Relaxed structures from a DFT study of these cases:
- C on O's site with added H near the interface of amorphous HfO2 on amorphous InGaZnO4
- C on O's site near the interface of amorphous HfO2 on amorphous InGaZnO4

They can include metastable forms and reference structures, such as a clean host or a free molecule. Learned potentials proposed many of the starting structures, and made any amorphous part.

A periodic cell (CGa20HHf40In20O159Zn20, charge +1), relaxed in r2SCAN:
261
Lattice="11 0 0 0 11 0 0 0 26.3517" pbc="T T T"
O 7.878 1.1 0.055
O 6.045 8.46 0.107
In 1.747 9.348 0.233
O 5.175 0.094 0.451
O 3.458 8.248 0.639
Ga 0.864 4.385 0.681
O 4.482 5.293 0.736
O 10.368 5.667 0.844
Zn 5.122 2.01 0.944
In 9.571 2.182 0.859
O 0.217 8.002 1.109
O 7.671 9.835 1.514
O 7.247 5.636 1.598
Zn 7.003 7.672 1.636
In 4.797 9.623 1.842
In 9.725 9.565 1.824
O 0.746 10.352 1.813
In 1.883 1.083 1.936
O 1.831 5.432 1.932
Zn 7.221 0.683 2.01
O 0.723 2.873 1.951
Zn 5.767 4.45 2.103
O 3.631 2.197 2.235
O 6.478 2.628 2.222
Ga 9.013 5.633 2.24
In 3.614 6.641 2.2
O 8.806 7.566 2.386
O 9.26 3.789 2.52
Ga 0.656 6.817 2.482
O 9.109 1.084 2.733
O 5.326 7.794 2.778
Zn 2.939 3.867 2.867
O 3.199 10.492 2.904
O 1.984 7.89 3.128
O 5.882 10.994 3.34
Zn 7.944 2.779 3.473
O 4.528 4.925 3.512
O 10.468 5.964 3.631
Ga 1.559 9.665 3.615
Zn 4.24 1.02 3.79
In 0.052 3.855 3.777
O 10.346 9.416 3.878
O 1.201 0.641 4.092
O 1.933 4.096 4.53
O 7.652 5.965 4.495
In 9.055 7.697 4.524
In 10.134 0.467 4.562
In 5.734 7.044 4.701
Ga 6.683 10.372 4.873
O 3.627 6.758 4.988
O 7.141 8.631 4.987
O 10.244 2.643 5.264
O 7.305 3.082 5.251
O 3.57 1.958 5.4
O 8.183 0.324 5.515
O 2.034 9.419 5.495
In 3.629 4.71 5.56
Ga 7.337 4.82 5.882
O 5.468 0.052 6.064
In 1.988 0.629 6.104
Ga 2.977 7.963 6.155
O 5.653 5.465 6.302
Ga 7.845 1.829 6.5
C 9.977 7.584 6.5
O 10.986 10.851 6.475
Zn 4.987 1.952 6.554
O 4.726 8.343 6.793
Zn 0.394 8.889 6.797
Ga 10.713 3.099 6.986
H 8.485 10.186 7.039
O 0.06 4.806 7.511
O 8.313 4.833 7.468
O 1.849 7.412 7.479
Ga 4.854 10.034 7.453
O 3.268 4.42 7.605
O 1.007 1.942 7.672
O 6.429 2.254 7.676
Ga 9.686 6.093 7.723
Zn 5.569 6.832 7.724
O 9.19 2.189 7.757
O 3.154 10.748 7.751
O 8.821 9.96 7.925
Zn 1.76 5.595 8.126
In 10.377 0.393 8.411
O 7.212 7.141 8.711
O 0.606 9.556 8.855
O 5.933 10.388 8.867
In 7.757 3.46 9.014
Zn 2.054 2.228 9.209
Ga 4.18 4.465 9.302
O 4.511 6.365 9.271
In 7.545 9.07 9.303
Ga 2.388 9.974 9.279
Zn 5.551 1.256 9.448
O 10.229 6.669 9.446
O 3.981 2.582 9.539
O 3.678 8.868 9.982
O 6.074 4.41 10.08
O 2.396 5.338 10.135
Ga 10.885 8.352 10.09
O 2.168 0.418 10.343
O 7.173 1.904 10.298
O 10.051 0.893 10.37
Ga 3.147 7.095 10.531
O 9.001 3.951 10.646
In 6.307 6.523 10.596
O 9.247 9.045 10.653
Ga 9.62 5.675 10.874
O 1.354 2.7 10.975
O 1.409 7.901 11.065
O 6.443 8.702 11.099
Ga 4.873 9.729 11.197
O 5.061 0.543 11.272
In 8.307 0.587 11.392
Zn 0.62 0.596 11.542
In 3.422 1.766 11.586
Ga 1.712 4.352 11.669
O 8.155 6.413 11.682
Zn 6.748 3.289 11.752
O 0.007 5.159 11.949
O 4.52 6.699 11.884
O 3.527 3.855 12.121
In 9.848 3.193 12.487
In 8.592 8.422 12.608
O 0.271 9.919 12.556
O 4.188 9.317 12.85
O 7.929 2.124 12.9
Ga 4.45 5.184 12.899
Ga 1.067 8.297 12.96
O 8.002 10.46 13.05
O 10.799 1.524 13.189
O 6.185 4.506 13.167
O 2.695 0.98 13.357
O 10.401 7.446 13.355
O 2.013 6.666 13.454
O 1.224 3.892 13.606
Zn 5.528 8.21 13.556
Zn 7.758 5.766 13.737
O 7.229 7.606 13.903
O 9.393 4.573 14.007
Zn 10.336 10.687 13.991
Hf 0.237 5.689 14.143
Zn 3.268 10.283 14.2
Hf 1.463 2.095 14.468
Hf 7.434 0.931 14.643
O 4.255 5.492 14.722
O 1.835 8.829 14.749
O 5.672 2.236 15.069
Hf 2.985 7.109 15.276
Hf 5.671 4.214 15.407
O 4.705 8.186 15.365
O 9.003 10.861 15.387
O 0.693 0.296 15.521
O 8.453 2.334 15.722
O 7.347 5.177 15.688
O 6.099 10.803 15.729
O 2.903 2.607 15.839
O 1.657 5.623 15.844
O 0.117 2.783 15.921
O 10.206 5.998 15.918
O 3.359 10.706 16.088
Hf 9.194 4.249 16.207
Hf 4.532 1.246 16.519
Hf 10.026 1.153 16.578
Hf 1.302 9.708 16.728
Hf 5.848 9.025 16.797
O 7.522 8.027 16.941
O 2.398 7.829 17.144
O 10.803 8.24 17.143
O 5.38 4.275 17.341
Hf 1.775 3.347 17.467
Hf 0.605 6.393 17.457
O 10.891 4.324 17.653
O 10.481 10.588 17.829
O 5.096 7.392 17.931
O 5.859 1.463 18.023
O 8.315 4.612 17.974
Hf 9.045 8.739 18.146
Hf 6.76 6.096 18.152
O 9.342 1.986 18.292
O 3.475 2.268 18.251
O 2.244 10.236 18.36
O 5.102 9.917 18.53
O 1.034 1.953 18.626
O 2.119 5.13 18.562
O 7.963 10.392 18.563
Hf 3.549 8.48 19.003
Hf 5.215 3.207 19.14
O 8.127 7.17 19.205
Hf 9.836 3.794 19.314
O 10.607 6.102 19.335
Hf 9.667 0.431 19.63
Hf 6.316 0.254 19.737
Hf 2.563 0.837 19.656
O 5.866 5.271 19.712
O 1.676 7.754 19.697
O 9.989 8.872 19.988
O 6.851 2.496 20.135
O 4.564 1.284 20.353
Hf 1.405 5.748 20.39
O 0.499 0.158 20.609
O 8.654 4.795 20.562
O 4.27 7.587 20.65
O 2.994 9.925 20.611
O 9.691 2.207 20.749
O 0.445 4.015 20.724
O 4.139 3.848 20.766
O 8.116 0.174 20.921
Hf 9.288 6.721 20.915
Hf 0.806 9.105 21.04
O 2.27 1.986 21.348
O 5.989 9.934 21.428
Hf 4.687 5.713 21.571
Hf 7.524 3.539 21.704
Hf 0.385 2.205 21.848
O 0.198 7.018 21.772
O 7.901 7.847 21.855
O 2.574 5.919 22.015
Hf 4.185 9.265 22.216
Hf 4.112 2.359 22.291
O 6.52 5.214 22.299
Hf 7.899 9.803 22.398
O 2.1 8.677 22.603
O 10.067 9.542 22.571
O 4.042 0.261 22.81
O 6.148 2.42 22.831
O 8.976 5.692 22.865
O 5.075 7.421 23.073
O 8.696 2.9 23.222
O 4.18 4.306 23.215
O 0.617 0.81 23.443
O 0.401 3.385 23.488
Hf 7.252 6.753 23.517
Hf 1.595 6.95 23.47
O 8.52 0.108 24.018
O 7.2 8.775 24.108
O 3.21 2.136 24.238
Hf 9.723 4.403 24.271
Hf 10.409 10.421 24.358
O 6.134 0.302 24.542
O 3.964 9.335 24.465
Hf 7.257 2.037 24.568
O 0.129 6.015 24.572
Hf 4.136 0.322 24.835
O 3.017 6.373 24.827
O 5.845 5.898 24.926
O 0.649 8.64 24.88
Hf 1.203 2.08 24.99
Hf 4.048 4.341 25.195
O 8.481 6.442 25.234
Hf 4.622 7.567 25.212
O 8.221 3.661 25.545
O 5.505 2.907 25.599
Hf 10.2 7.291 25.827
Hf 7.29 10.053 25.768
O 10.787 0.83 25.911
O 10.736 3.384 25.891
O 9.313 9.255 25.88
O 2.252 3.713 25.971
O 2.402 0.412 26.103
Zn 7.131 5.121 26.123

A periodic cell (CGa20HHf40In20O159Zn20, charge +1), relaxed in r2SCAN:
261
Lattice="11 0 0 0 11 0 0 0 26.3517" pbc="T T T"
O 7.857 1.038 0.064
O 6.062 8.409 0.111
In 1.747 9.334 0.195
O 4.408 5.726 0.441
O 5.189 0.095 0.46
Ga 0.91 4.368 0.713
O 3.443 8.276 0.68
In 9.504 2.213 0.849
O 10.415 5.639 0.903
Zn 5.246 2.04 0.971
O 0.22 8.008 1.107
O 7.637 9.784 1.544
Zn 7.01 7.554 1.599
O 7.208 5.461 1.696
In 4.827 9.583 1.816
In 9.731 9.638 1.797
O 0.78 10.347 1.805
In 1.915 1.08 1.875
Zn 7.264 0.612 2.039
O 0.824 2.897 2.007
O 1.879 5.41 1.974
O 3.693 2.175 2.188
Ga 9.025 5.533 2.234
In 3.666 6.618 2.219
O 6.657 2.448 2.325
O 8.806 7.483 2.325
Ga 0.674 6.8 2.444
O 9.251 0.894 2.617
O 9.25 3.686 2.636
O 5.386 7.774 2.79
Zn 2.941 3.79 2.878
Zn 6.197 4.228 2.863
O 3.209 10.474 2.854
O 1.984 7.862 3.148
O 5.868 10.899 3.371
O 4.524 4.87 3.453
Ga 1.582 9.656 3.543
O 10.492 5.958 3.634
Zn 4.245 0.97 3.705
Zn 8.152 2.482 3.832
In 0.113 3.866 3.799
O 10.392 9.368 3.847
O 1.226 0.656 4.103
In 9.186 7.653 4.46
In 10.186 0.425 4.565
O 2.003 4.013 4.585
O 7.715 5.997 4.564
In 5.832 7.175 4.747
Ga 6.835 10.395 4.825
O 3.708 6.807 4.893
O 6.785 3.277 5.028
O 7.306 8.669 4.964
O 8.168 0.679 5.228
O 10.178 2.652 5.192
O 3.754 1.78 5.382
O 2.058 9.462 5.433
In 3.668 4.793 5.542
Ga 7.279 4.806 5.908
Ga 3.002 8.001 6.03
In 2.042 0.681 6.077
Zn 5.45 2.165 6.062
O 5.949 0.073 6.309
O 5.648 5.608 6.312
O 10.93 10.715 6.478
C 9.727 7.718 6.606
Zn 0.48 8.847 6.637
O 4.711 8.452 6.72
Ga 10.588 3.043 6.954
Ga 7.722 0.949 7.09
H 9.099 8.475 7.091
O 1.693 7.376 7.199
O 8.312 4.84 7.436
O 0.027 4.75 7.452
Ga 4.85 10.133 7.464
O 0.97 1.905 7.586
O 3.263 4.548 7.569
O 6.451 2.219 7.711
Ga 9.714 6.082 7.655
Zn 5.527 6.949 7.74
O 3.117 10.736 7.697
O 9.175 2.124 7.778
O 8.436 10.54 8.047
Zn 1.687 5.584 8.098
In 10.375 0.344 8.45
O 7.164 7.274 8.699
O 0.592 9.496 8.817
In 7.773 3.432 8.952
O 5.72 10.409 9.034
Zn 1.975 2.265 9.165
Ga 4.167 4.531 9.272
O 4.479 6.438 9.27
In 7.516 9.195 9.306
Ga 2.353 10.009 9.256
Zn 5.462 1.386 9.441
O 10.274 6.625 9.4
O 3.892 2.672 9.525
O 6.064 4.463 10.014
O 3.611 8.897 9.981
O 2.349 5.407 10.092
Ga 10.88 8.316 10.084
O 2.1 0.471 10.28
O 7.136 1.934 10.297
O 10.072 0.902 10.405
O 8.963 3.952 10.638
In 6.299 6.578 10.57
Ga 3.125 7.137 10.565
O 9.252 9.018 10.607
Ga 9.591 5.675 10.832
O 1.314 2.763 10.941
O 1.381 7.908 11.091
O 6.437 8.764 11.106
Ga 4.872 9.833 11.101
O 4.997 0.66 11.286
In 8.302 0.65 11.386
Zn 0.617 0.589 11.579
In 3.346 1.849 11.57
Ga 1.672 4.415 11.639
O 8.143 6.437 11.644
Zn 6.753 3.344 11.716
O 10.971 5.197 11.938
O 4.514 6.741 11.888
O 3.471 3.932 12.111
In 9.841 3.222 12.49
In 8.58 8.442 12.577
O 0.233 9.927 12.571
O 4.193 9.406 12.781
O 7.906 2.16 12.903
Ga 4.438 5.221 12.899
Ga 1.035 8.315 12.979
O 8.038 10.491 13.036
O 10.755 1.536 13.198
O 6.167 4.531 13.151
O 2.611 1 13.314
O 10.372 7.465 13.374
O 1.994 6.676 13.45
Zn 5.502 8.261 13.479
O 1.161 3.897 13.597
Zn 7.735 5.797 13.74
O 7.197 7.633 13.861
O 9.362 4.6 14.008
Zn 10.26 10.703 13.98
Hf 0.211 5.708 14.147
Zn 3.254 10.316 14.157
Hf 1.416 2.107 14.476
Hf 7.404 0.963 14.638
O 4.236 5.502 14.725
O 1.831 8.848 14.737
O 5.639 2.252 15.068
Hf 2.975 7.127 15.27
O 4.696 8.207 15.312
Hf 5.656 4.229 15.406
O 8.95 10.873 15.403
O 0.651 0.308 15.52
O 8.412 2.352 15.731
O 7.326 5.204 15.697
O 6.07 10.823 15.723
O 2.865 2.609 15.843
O 1.635 5.646 15.836
O 0.069 2.79 15.928
O 10.184 6.011 15.926
O 3.329 10.728 16.056
Hf 9.178 4.26 16.21
Hf 4.51 1.255 16.523
Hf 9.986 1.154 16.583
Hf 1.297 9.732 16.718
Hf 5.83 9.028 16.766
O 7.511 8.048 16.927
O 2.392 7.851 17.135
O 10.796 8.259 17.134
O 5.361 4.271 17.336
Hf 1.757 3.352 17.48
Hf 0.59 6.41 17.452
O 10.878 4.334 17.656
O 10.473 10.603 17.834
O 5.079 7.398 17.903
O 5.843 1.465 18.031
O 8.299 4.613 17.978
Hf 6.746 6.105 18.141
Hf 9.034 8.755 18.138
O 9.326 1.99 18.308
O 3.46 2.271 18.26
O 2.244 10.258 18.352
O 5.096 9.917 18.513
O 2.11 5.139 18.555
O 7.957 10.406 18.564
O 1.018 1.977 18.659
Hf 3.542 8.493 19.003
Hf 5.207 3.211 19.144
O 8.115 7.179 19.194
Hf 9.825 3.794 19.316
O 10.589 6.116 19.326
Hf 9.658 0.433 19.644
Hf 6.302 0.248 19.738
Hf 2.55 0.84 19.674
O 5.843 5.286 19.697
O 1.664 7.765 19.683
O 9.975 8.902 19.983
O 6.835 2.497 20.152
O 4.551 1.271 20.367
Hf 1.391 5.759 20.375
O 0.499 0.169 20.613
O 8.643 4.792 20.568
O 2.988 9.919 20.611
O 0.432 4.027 20.727
O 4.267 7.595 20.654
O 9.674 2.214 20.775
O 4.154 3.832 20.781
O 8.099 0.176 20.924
Hf 9.264 6.716 20.91
Hf 0.799 9.118 21.03
O 2.266 1.991 21.377
O 5.976 9.923 21.439
Hf 4.684 5.717 21.576
Hf 7.526 3.532 21.719
O 0.172 7.026 21.754
Hf 0.378 2.235 21.864
O 7.886 7.835 21.852
O 2.559 5.931 21.986
Hf 4.178 9.219 22.242
Hf 4.117 2.333 22.304
O 6.523 5.204 22.283
Hf 7.889 9.785 22.387
O 2.081 8.688 22.602
O 10.056 9.559 22.569
O 4.019 0.219 22.829
O 6.153 2.411 22.867
O 8.977 5.688 22.887
O 5.092 7.388 23.095
O 4.162 4.291 23.202
O 8.684 2.93 23.271
Hf 1.54 6.96 23.442
O 0.613 0.819 23.451
O 0.391 3.4 23.516
Hf 7.256 6.729 23.552
O 8.505 0.132 24.011
O 7.263 8.762 24.12
O 3.259 2.127 24.279
Hf 9.699 4.429 24.343
Hf 10.392 10.435 24.357
O 3.947 9.267 24.521
O 6.114 0.302 24.551
Hf 7.288 2.001 24.57
O 0.106 6.028 24.609
O 2.962 6.338 24.708
Hf 4.117 0.248 24.847
O 5.896 5.832 24.881
O 0.605 8.645 24.872
Hf 1.202 2.082 24.995
Hf 4.025 4.354 25.164
O 8.484 6.343 25.296
Hf 4.584 7.421 25.313
O 5.59 3.06 25.702
O 8.269 3.582 25.656
Hf 7.258 10.027 25.773
O 10.771 0.845 25.912
O 10.772 3.384 25.933
Hf 10.162 7.287 25.861
O 9.299 9.272 25.91
O 2.289 3.691 26.01
O 2.38 0.408 26.096
Zn 6.911 4.876 26.23

A periodic cell (CGa20HHf40In20O159Zn20, charge +2, net moment 1 μB), relaxed in r2SCAN:
261
Lattice="11 0 0 0 11 0 0 0 26.3517" pbc="T T T"
O 7.839 1.037 0.031
O 6.032 8.398 0.101
In 1.754 9.349 0.192
O 5.184 0.095 0.432
O 4.383 5.709 0.463
Ga 0.942 4.4 0.702
O 3.423 8.243 0.731
In 9.472 2.229 0.817
O 10.442 5.668 0.929
Zn 5.258 2.038 0.967
O 0.215 8.049 1.085
O 7.633 9.785 1.532
Zn 7.024 7.588 1.604
O 7.211 5.485 1.701
In 4.839 9.6 1.803
In 9.732 9.678 1.785
O 0.786 10.375 1.795
In 1.926 1.101 1.879
O 1.961 5.506 1.883
Zn 7.281 0.63 2.018
O 0.93 2.985 2.045
O 3.715 2.18 2.186
O 6.683 2.491 2.284
Ga 9.025 5.556 2.267
O 8.83 7.501 2.314
Ga 0.652 6.805 2.389
In 3.63 6.731 2.476
O 9.279 0.917 2.576
O 9.272 3.701 2.632
Zn 6.16 4.25 2.817
O 5.425 7.82 2.825
O 3.209 10.465 2.842
Zn 2.922 3.803 2.851
O 1.904 7.878 3.196
O 5.853 10.935 3.335
O 4.505 4.888 3.436
O 10.505 5.971 3.628
Ga 1.567 9.685 3.555
Zn 4.222 0.972 3.709
Zn 8.124 2.527 3.786
In 0.121 3.899 3.821
O 10.394 9.423 3.845
O 1.257 0.688 4.09
In 9.213 7.703 4.447
In 10.221 0.486 4.537
O 2.018 4.114 4.571
O 7.743 6.048 4.58
O 3.749 6.867 4.849
In 5.901 7.261 4.802
Ga 6.848 10.446 4.755
O 6.79 3.29 5.041
O 7.379 8.752 4.997
O 8.194 0.723 5.167
O 10.201 2.682 5.215
O 3.741 1.787 5.384
O 2.085 9.486 5.438
In 3.695 4.835 5.535
Ga 7.298 4.83 5.897
Ga 3.04 8.033 6.043
In 2.06 0.661 6.087
Zn 5.42 2.212 6.069
O 5.99 0.127 6.258
O 5.666 5.643 6.298
C 9.915 7.582 6.547
O 10.948 10.774 6.468
O 4.798 8.466 6.673
Zn 0.49 8.847 6.678
Ga 7.731 1.038 6.985
Ga 10.603 3.046 6.974
H 8.782 9.796 7.077
O 1.848 7.397 7.283
O 8.332 4.793 7.431
Ga 4.932 10.148 7.427
O 0.05 4.716 7.549
O 1 1.919 7.606
O 3.309 4.51 7.557
O 6.464 2.23 7.705
Ga 9.717 6.047 7.689
O 3.196 10.727 7.704
O 9.179 2.059 7.781
Zn 5.54 6.949 7.754
O 8.496 10.389 7.798
Zn 1.742 5.592 8.069
In 10.508 0.393 8.442
O 7.194 7.222 8.708
O 0.621 9.492 8.799
O 5.894 10.421 8.942
In 7.768 3.428 8.971
Zn 2.013 2.297 9.168
Ga 2.403 9.989 9.245
Ga 4.183 4.516 9.272
O 4.497 6.426 9.267
In 7.529 9.127 9.337
Zn 5.476 1.352 9.444
O 10.253 6.638 9.421
O 3.92 2.655 9.542
O 6.071 4.444 10.029
O 3.659 8.89 9.994
O 2.381 5.373 10.095
Ga 10.895 8.317 10.071
O 2.076 0.454 10.248
O 7.142 1.913 10.302
O 10.047 0.845 10.371
In 6.298 6.548 10.594
Ga 3.137 7.116 10.551
O 9.254 9.035 10.587
O 8.963 3.942 10.651
Ga 9.598 5.667 10.848
O 1.315 2.74 10.941
O 1.399 7.904 11.075
O 6.435 8.737 11.12
O 4.973 0.596 11.246
Ga 4.864 9.775 11.192
In 8.3 0.64 11.409
Zn 0.607 0.562 11.565
In 3.342 1.814 11.566
Ga 1.681 4.393 11.638
Zn 6.762 3.333 11.731
O 8.149 6.435 11.655
O 10.983 5.182 11.939
O 4.509 6.711 11.883
O 3.467 3.89 12.142
In 9.853 3.212 12.505
In 8.592 8.431 12.587
O 0.218 9.896 12.558
O 7.907 2.146 12.914
Ga 4.43 5.199 12.903
O 4.196 9.351 12.851
Ga 1.04 8.29 12.974
O 8.022 10.469 13.041
O 10.754 1.505 13.177
O 6.168 4.524 13.158
O 2.606 0.964 13.307
O 10.376 7.442 13.366
O 1.994 6.656 13.454
O 1.144 3.87 13.599
Zn 5.526 8.241 13.563
Zn 7.742 5.783 13.751
O 7.226 7.621 13.888
O 9.362 4.586 14.013
Zn 10.274 10.681 13.988
Hf 0.215 5.687 14.152
Zn 3.236 10.296 14.185
Hf 1.418 2.082 14.473
Hf 7.403 0.944 14.651
O 4.239 5.492 14.729
O 1.82 8.825 14.744
O 5.641 2.238 15.076
Hf 2.97 7.107 15.28
Hf 5.657 4.217 15.409
O 4.694 8.182 15.37
O 8.955 10.858 15.403
O 0.65 0.286 15.517
O 8.414 2.336 15.737
O 7.329 5.184 15.703
O 6.066 10.802 15.732
O 2.866 2.592 15.833
O 1.636 5.62 15.843
O 0.073 2.773 15.924
O 10.186 5.99 15.931
O 3.316 10.713 16.076
Hf 9.173 4.245 16.219
Hf 4.506 1.236 16.521
Hf 9.99 1.141 16.586
Hf 1.284 9.705 16.724
Hf 5.835 9.018 16.802
O 7.502 8.003 16.949
O 2.382 7.825 17.145
O 10.789 8.234 17.144
O 5.364 4.285 17.346
Hf 1.752 3.334 17.469
Hf 0.587 6.386 17.459
O 10.87 4.31 17.666
O 10.462 10.579 17.834
O 5.079 7.391 17.948
O 5.843 1.455 18.028
O 8.296 4.603 17.993
Hf 9.028 8.729 18.147
O 3.459 2.257 18.25
Hf 6.745 6.097 18.151
O 9.319 1.974 18.308
O 2.228 10.22 18.363
O 5.077 9.915 18.529
O 1.018 1.938 18.628
O 2.101 5.118 18.561
O 7.937 10.376 18.556
Hf 3.532 8.476 19.015
Hf 5.206 3.201 19.128
O 8.11 7.165 19.218
Hf 9.81 3.781 19.325
O 10.582 6.096 19.339
Hf 9.651 0.416 19.638
Hf 6.296 0.237 19.734
Hf 2.539 0.82 19.653
O 5.862 5.272 19.731
O 1.664 7.742 19.701
O 9.967 8.877 19.993
O 6.828 2.493 20.148
O 4.543 1.259 20.361
Hf 1.382 5.733 20.381
O 0.492 0.152 20.611
O 8.647 4.786 20.6
O 2.981 9.907 20.619
O 4.133 3.829 20.75
O 0.426 4.001 20.733
O 4.271 7.595 20.686
O 9.677 2.188 20.765
O 8.09 0.16 20.913
Hf 9.258 6.715 20.926
Hf 0.794 9.103 21.033
O 2.254 1.973 21.354
O 5.965 9.919 21.449
Hf 4.672 5.704 21.557
Hf 7.483 3.545 21.716
O 0.165 7.007 21.768
Hf 0.37 2.203 21.855
O 7.862 7.817 21.881
O 2.554 5.928 21.992
Hf 4.163 9.22 22.244
Hf 4.105 2.306 22.259
O 6.489 5.21 22.347
Hf 7.879 9.788 22.389
O 2.074 8.673 22.608
O 10.049 9.546 22.567
O 3.995 0.214 22.828
O 6.128 2.396 22.848
O 8.952 5.707 22.924
O 4.143 4.276 23.148
O 8.662 2.933 23.24
O 5.085 7.388 23.159
Hf 1.523 6.95 23.448
O 0.626 0.811 23.454
O 0.377 3.385 23.512
Hf 7.232 6.751 23.571
O 8.507 0.14 23.984
O 7.265 8.765 24.126
O 3.269 2.154 24.262
Hf 9.717 4.404 24.309
Hf 10.389 10.431 24.348
O 6.111 0.271 24.515
Hf 7.278 1.976 24.543
O 0.074 6.031 24.612
O 3.889 9.285 24.555
O 2.936 6.312 24.738
Hf 4.117 0.274 24.844
O 0.6 8.642 24.87
Hf 1.195 2.08 25.004
O 5.786 5.783 25.011
Hf 4.035 4.269 25.079
O 8.424 6.367 25.339
Hf 4.512 7.458 25.318
O 8.288 3.562 25.632
O 5.58 3.001 25.657
Hf 7.247 10.024 25.777
O 10.753 0.861 25.9
Hf 10.144 7.301 25.866
O 9.292 9.283 25.895
O 10.786 3.402 25.952
O 2.302 3.691 25.995
O 2.375 0.435 26.088
Zn 7.052 4.921 26.221
